DFT results

Task: estimate the optB88-vdW result for the (010) facet of Cu2Au4Ba3 (space group C2/m) (4.6-Å-thick slab).
Answer: density of states within about 0.2 eV of the Fermi energy 0.406 states/eV per atom

Task: estimate the r²SCAN+SOC result for the (100) facet of CuTiGeSi (space group P4/nmm) (10.8-Å-thick slab).
Answer: density of states within about 0.2 eV of the Fermi energy 0.605 states/eV per atom

Task: estimate the DFT-r2SCAN result for the (10-10) surface of HfMoAs (space group P-62m) (18.3 Å film).
Answer: density of states within about 0.2 eV of the Fermi energy 0.487 states/eV per atom

Q: What does DFT-HSE06 give for the (0001) facet of Ni3PtCo2 (space group R-3m) (12.4-Å-thick slab)?
A: The density of states within about 0.2 eV of the Fermi energy is 0.267 states/eV per atom.

Task: estimate the DFT (LDA) result for the (100) facet of ordered CdS0.5Se0.5 (space group Pmmn) (5.8-Å-thick slab).
Answer: density of states within about 0.2 eV of the Fermi energy 0.395 states/eV per atom

Q: What does DFT-HSE06 give for the (010) facet of eta-Sn4Au (space group Ccce) (5.9-Å-thick slab) (remark: doubtful)?
A: The density of states within about 0.2 eV of the Fermi energy is 0.423 states/eV per atom.

Q: What does DFT-r2SCAN give for the (001) facet of Pd2Ta (space group I4/mmm) (8.4-Å-thick slab)?
A: The density of states within about 0.2 eV of the Fermi energy is 0.863 states/eV per atom.

Q: What does BEEF-vdW give for a (010)-cut slab of AgRhSr4 (~14 Å thick, indexed on the ordered crystal's axes)?
A: The density of states within about 0.2 eV of the Fermi energy is 0.683 states/eV per atom.